First-principles data

Compound; Space group; Method; Result
H3 Li1 Ni1; Pm-3m; GGA-PBEsol; "density 3.45 g/cm3; ΔE vs. competing phases -19 meV/atom; DOS at EF 0.14 per eV per atom"
As1 Ni1 Zn1; F-43m; r²SCAN; "density 7.47 g/cm3; ΔE vs. competing phases 8 meV/atom; crystal binding energy relative to isolated atoms 3.25 eV per atom; DOS at EF 0.45 per eV per atom"
Nb2VO4; P1; r2SCAN+U; "density 5.59 g/cm3; ΔE vs. competing phases 58 meV/atom"
CoAlSi; Pnma; r²SCAN; "density 5.27 g/cm3; ΔE vs. competing phases 225 meV/atom; crystal binding energy relative to isolated atoms 4.54 eV per atom; DOS at EF 0.31 per eV per atom"
Ti2Pt2AlSb; I-42d; GGA-PBEsol; "density 9.48 g/cm3; ΔE vs. competing phases -26 meV/atom"
Mo2 Ta1 W1; Fm-3m; r²SCAN; "density 14.30 g/cm3; ΔE vs. competing phases 2 meV/atom; crystal binding energy relative to isolated atoms 6.94 eV per atom; DOS at EF 0.47 per eV per atom"
Cs1 Ge1 Hg1 Rb1; Ama2; r2SCAN+rVV10; "density 5.37 g/cm3; ΔE vs. competing phases 32 meV/atom; crystal binding energy relative to isolated atoms 1.85 eV per atom"
Co1 K1 Mn2 O6; C2/m; r2SCAN+U; "density 4.52 g/cm3; ΔE vs. competing phases 52 meV/atom"